Simulation summary

DFT-HSE06 gives the nitrogen–manganese complex (N<sub>i</sub>–Mn<sub>Ga</sub>) in wurtzite GaN in P6<sub>3</sub>mc (charge +1, spin 2, about Cs symmetry, nucleus: N with 1 N at 1.27 Å, 1 Mn at 1.83 Å and 1 Ga at 1.89 Å, part of the defect, 1.83 Å from the atom with the most spin) (remark: a state with opposed spins is lower; not HSE06's ground state) a ¹⁴N HFC principal value A<sub>ii</sub> (lowest in magnitude) of -0.58 MHz, an intermediate-magnitude principal value of the ¹⁴N hyperfine tensor of -3.78 MHz, a ¹⁴N HFC tensor principal value of greatest magnitude of 16.6 MHz and a core polarisation term of the ¹⁴N isotropic HFCC of -4.26 MHz.
DFT-HSE06 gives the vacancy–yttrium complex (VAl–YAl) in 2H-AlN (charge 0, spin 3/2, about Cs symmetry, nucleus: N with 3 Al at 1.87 to 1.90 Å and 1 Y at 2.61 Å, 3.46 Å from the atom with the most spin) a ¹⁴N HFC principal value A<sub>ii</sub> (lowest in magnitude) of 2.22 MHz, an intermediate-magnitude principal value of the ¹⁴N hyperfine tensor of 2.38 MHz, a ¹⁴N HFC tensor principal value of greatest magnitude of 11.6 MHz and a core polarisation term of the ¹⁴N isotropic HFCC of -3.18 MHz.
DFT-HSE06 predicts that a substitutional vanadium impurity at the boron site in c-BN (charge -1, spin 3/2, about C3v symmetry, nucleus: N with 4 B at 1.53 to 1.57 Å, 4.03 Å from the atom with the most spin, mean of 3 alike) has a ¹⁴N HFC principal value A<sub>ii</sub> (lowest in magnitude) of 4.00 MHz, an intermediate-magnitude principal value of the ¹⁴N hyperfine tensor of 4.02 MHz, a ¹⁴N HFC tensor principal value of greatest magnitude of 4.52 MHz and a core polarisation term of the ¹⁴N isotropic HFCC of -0.02 MHz.